r2SCAN+rVV10 run on rhombohedral strontium bismuth tin sulfide (SrBi2SnS6) (R3, #146) finished: square root of the per-axis mean-square displacement (MSD) of Sr at 298 K = 0.129 Å, square root of the per-axis mean-square displacement (MSD) of Bi at 298 K = 0.122 Å, square root of the per-axis mean-square displacement (MSD) of Sn at 298 K = 0.106 Å, square root of the per-axis mean-square displacement (MSD) of S at 298 K = 0.126 Å
r2SCAN meta-GGA run on CoN (F-43m) finished: square root of the per-axis mean-square displacement (MSD) of Co at 298 K = 0.078 Å, square root of the per-axis mean-square displacement (MSD) of N at 298 K = 0.083 Å
r2SCAN+U run on trigonal MgFeTeO6 (P312, #149) finished: square root of the per-axis mean-square displacement (MSD) of Mg at 298 K = 0.085 Å, square root of the per-axis mean-square displacement (MSD) of Fe at 298 K = 0.066 Å, square root of the per-axis mean-square displacement (MSD) of Te at 298 K = 0.061 Å, square root of the per-axis mean-square displacement (MSD) of O at 298 K = 0.077 Å
r2SCAN+rVV10 run on Ge(BF4)2 (C2) finished: square root of the per-axis mean-square displacement (MSD) of Ge at 298 K = 0.134 Å, square root of the per-axis mean-square displacement (MSD) of B at 298 K = 0.118 Å, square root of the per-axis mean-square displacement (MSD) of F at 298 K = 0.145 Å
r2SCAN+rVV10 run on triclinic tin dithiocyanate (Sn(SCN)2) (P-1, #2) finished: square root of the per-axis mean-square displacement (MSD) of Sn at 298 K = 0.170 Å, square root of the per-axis mean-square displacement (MSD) of C at 298 K = 0.159 Å, square root of the per-axis mean-square displacement (MSD) of N at 298 K = 0.198 Å, square root of the per-axis mean-square displacement (MSD) of S at 298 K = 0.180 Å
r2SCAN meta-GGA run on trigonal magnesium indium aluminum fluoride (MgInAlF6) (P312, #149) finished: square root of the per-axis mean-square displacement (MSD) of Mg at 298 K = 0.112 Å, square root of the per-axis mean-square displacement (MSD) of In at 298 K = 0.179 Å, square root of the per-axis mean-square displacement (MSD) of Al at 298 K = 0.106 Å, square root of the per-axis mean-square displacement (MSD) of F at 298 K = 0.130 Å
r2SCAN+rVV10 run on tetragonal AgCuCdGeSe4 (I-4, #82) finished: square root of the per-axis mean-square displacement (MSD) of Ag at 298 K = 0.186 Å, square root of the per-axis mean-square displacement (MSD) of Cu at 298 K = 0.153 Å, square root of the per-axis mean-square displacement (MSD) of Cd at 298 K = 0.148 Å, square root of the per-axis mean-square displacement (MSD) of Ge at 298 K = 0.104 Å, square root of the per-axis mean-square displacement (MSD) of Se at 298 K = 0.124 Å
r2SCAN meta-GGA run on monoclinic ordered Sr0.5Ca0.5N2 (C2, #5) finished: square root of the per-axis mean-square displacement (MSD) of Sr at 298 K = 0.083 Å, square root of the per-axis mean-square displacement (MSD) of Ca at 298 K = 0.092 Å, square root of the per-axis mean-square displacement (MSD) of N at 298 K = 0.096 Å
r2SCAN+rVV10 run on tetragonal tungsten(VI) oxytetrafluoride (WOF4) (I4, #79) finished: square root of the per-axis mean-square displacement (MSD) of W at 298 K = 0.099 Å, square root of the per-axis mean-square displacement (MSD) of O at 298 K = 0.127 Å, square root of the per-axis mean-square displacement (MSD) of F at 298 K = 0.139 Å
r2SCAN+rVV10 run on orthorhombic copper germanium telluride (Cu2GeTe3) (Imm2, #44) finished: square root of the per-axis mean-square displacement (MSD) of Cu at 298 K = 0.125 Å, square root of the per-axis mean-square displacement (MSD) of Ge at 298 K = 0.104 Å, square root of the per-axis mean-square displacement (MSD) of Te at 298 K = 0.105 Å
r2SCAN+rVV10 run on MgMn3Te4 (P-4m2) finished: square root of the per-axis mean-square displacement (MSD) of Mg at 298 K = 0.153 Å, square root of the per-axis mean-square displacement (MSD) of Mn at 298 K = 0.150 Å, square root of the per-axis mean-square displacement (MSD) of Te at 298 K = 0.141 Å
r2SCAN+rVV10 run on tetragonal AgCuZnSnTe4 (I-4, #82) finished: square root of the per-axis mean-square displacement (MSD) of Ag at 298 K = 0.162 Å, square root of the per-axis mean-square displacement (MSD) of Cu at 298 K = 0.140 Å, square root of the per-axis mean-square displacement (MSD) of Zn at 298 K = 0.133 Å, square root of the per-axis mean-square displacement (MSD) of Sn at 298 K = 0.113 Å, square root of the per-axis mean-square displacement (MSD) of Te at 298 K = 0.118 Å
r2SCAN meta-GGA run on monoclinic copper zinc indium sulfide (Cu2ZnIn2S5) (Cm, #8) finished: square root of the per-axis mean-square displacement (MSD) of Cu at 298 K = 0.131 Å, square root of the per-axis mean-square displacement (MSD) of Zn at 298 K = 0.111 Å, square root of the per-axis mean-square displacement (MSD) of In at 298 K = 0.103 Å, square root of the per-axis mean-square displacement (MSD) of S at 298 K = 0.099 Å
r2SCAN+rVV10 run on rhombohedral CuGaTeSe (R3m, #160) finished: square root of the per-axis mean-square displacement (MSD) of Cu at 298 K = 0.128 Å, square root of the per-axis mean-square displacement (MSD) of Ga at 298 K = 0.114 Å, square root of the per-axis mean-square displacement (MSD) of Te at 298 K = 0.109 Å, square root of the per-axis mean-square displacement (MSD) of Se at 298 K = 0.105 Å
r2SCAN+rVV10 run on rhombohedral germanium(II) telluride finished: square root of the per-axis mean-square displacement (MSD) of Ge at 298 K = 0.116 Å, square root of the per-axis mean-square displacement (MSD) of Te at 298 K = 0.103 Å
r2SCAN meta-GGA run on tetragonal strontium gallium sulfide (SrGa2S4) (I422, #97) finished: square root of the per-axis mean-square displacement (MSD) of Sr at 298 K = 0.117 Å, square root of the per-axis mean-square displacement (MSD) of Ga at 298 K = 0.100 Å, square root of the per-axis mean-square displacement (MSD) of S at 298 K = 0.104 Å
r2SCAN+U run on orthorhombic V2O3F (Cmcm, #63) finished: square root of the per-axis mean-square displacement (MSD) of V at 298 K = 0.065 Å, square root of the per-axis mean-square displacement (MSD) of O at 298 K = 0.079 Å, square root of the per-axis mean-square displacement (MSD) of F at 298 K = 0.091 Å
r2SCAN+rVV10 run on monoclinic ordered Cd0.5Zn0.5Te (Cm, #8) finished: square root of the per-axis mean-square displacement (MSD) of Cd at 298 K = 0.149 Å, square root of the per-axis mean-square displacement (MSD) of Zn at 298 K = 0.137 Å, square root of the per-axis mean-square displacement (MSD) of Te at 298 K = 0.123 Å
r2SCAN+rVV10 run on triclinic GaPSe3S (P1, #1) finished: square root of the per-axis mean-square displacement (MSD) of Ga at 298 K = 0.107 Å, square root of the per-axis mean-square displacement (MSD) of P at 298 K = 0.096 Å, square root of the per-axis mean-square displacement (MSD) of Se at 298 K = 0.116 Å, square root of the per-axis mean-square displacement (MSD) of S at 298 K = 0.116 Å
r2SCAN+rVV10 run on monoclinic NH4BAsO4F (Cc, #9) finished: square root of the per-axis mean-square displacement (MSD) of N at 298 K = 0.120 Å, square root of the per-axis mean-square displacement (MSD) of H at 298 K = 0.186 Å, square root of the per-axis mean-square displacement (MSD) of B at 298 K = 0.090 Å, square root of the per-axis mean-square displacement (MSD) of As at 298 K = 0.082 Å, square root of the per-axis mean-square displacement (MSD) of O at 298 K = 0.104 Å, square root of the per-axis mean-square displacement (MSD) of F at 298 K = 0.124 Å
r2SCAN meta-GGA run on trigonal InGaSiF6 (P3m1, #156) finished: square root of the per-axis mean-square displacement (MSD) of In at 298 K = 0.264 Å, square root of the per-axis mean-square displacement (MSD) of Ga at 298 K = 0.257 Å, square root of the per-axis mean-square displacement (MSD) of Si at 298 K = 0.176 Å, square root of the per-axis mean-square displacement (MSD) of F at 298 K = 0.227 Å
r2SCAN meta-GGA run on MnSe (P63mc) finished: square root of the per-axis mean-square displacement (MSD) of Mn at 298 K = 0.135 Å, square root of the per-axis mean-square displacement (MSD) of Se at 298 K = 0.126 Å
r2SCAN+U run on hexagonal cerous phosphate finished: square root of the per-axis mean-square displacement (MSD) of Ce at 298 K = 0.075 Å, square root of the per-axis mean-square displacement (MSD) of P at 298 K = 0.078 Å, square root of the per-axis mean-square displacement (MSD) of O at 298 K = 0.103 Å
r2SCAN+rVV10 run on orthorhombic Al5Sb3Te3 (Pmm2, #25) finished: square root of the per-axis mean-square displacement (MSD) of Al at 298 K = 0.112 Å, square root of the per-axis mean-square displacement (MSD) of Sb at 298 K = 0.104 Å, square root of the per-axis mean-square displacement (MSD) of Te at 298 K = 0.117 Å